Computed values

According to r2SCAN, triclinic Tb₂CuGe₄O₁₂ (P1̄, triclinic) (remark: 4f moments left out; the magnetic order is undecided) has a magnetic moment of 0.0 μ_B/atom.
According to r²SCAN+rVV10, trigonal CaSi₂P₂F₂ (P3m1, trigonal) has a magnetic moment of 0.0 μ_B/atom.
According to PBEsol, HfVMn2 (Fm-3m) (remark: the magnetic order is undecided) has a magnetic moment of 0.1 μ_B/atom.
According to r2SCAN, tetragonal Si₅P₄ (I4̄, tetragonal) has a magnetic moment of 0.0 μ_B/atom.
According to HSEsol, orthorhombic BaSnS₃ (Pnma, orthorhombic) has a magnetic moment of 0.0 μ_B/atom.
According to r²SCAN+D4, LiAuBr2 (R-3m) has a magnetic moment of 0.0 μ_B/atom.
At the r2SCAN level, orthorhombic Tl₂SrO₄ (Pnma, orthorhombic) shows a magnetic moment of 0.0 μ_B/atom.
At the r²SCAN+rVV10 level, InAlTe2 (I4cm) shows a magnetic moment of 0.0 μ_B/atom.
At the r2SCAN level, orthorhombic NaBO₂ (Pnma, orthorhombic) shows a magnetic moment of 0.0 μ_B/atom.
According to r2SCAN, Li7N2Cl (Cmcm) has a magnetic moment of 0.0 μ_B/atom.
At the r2SCAN level, trigonal Mn₂RuBe₃ (P3̄m1, trigonal) shows a magnetic moment of 0.0 μ_B/atom.
According to r2SCAN, hexagonal Ca₄Cu₃Be₅ (P6̄m2, hexagonal) has a magnetic moment of 0.0 μ_B/atom.
At the PBE level, hexagonal NdPdSi (P6₃/mmc, hexagonal) (remark: 4f moments left out) shows a magnetic moment of 0.0 μ_B/atom.
According to r²SCAN+rVV10, hexagonal Sc₃C₂Cl (P6₃/mmc, hexagonal) has a magnetic moment of 0.0 μ_B/atom.
According to r²SCAN+U, orthorhombic Fe₂GaMoO₆ (Pna2₁, orthorhombic) has a magnetic moment of 0.0 μ_B/atom.
At the rev-vdW-DF2 level, trigonal HfTaC (P3m1, trigonal) shows a magnetic moment of 0.0 μ_B/atom.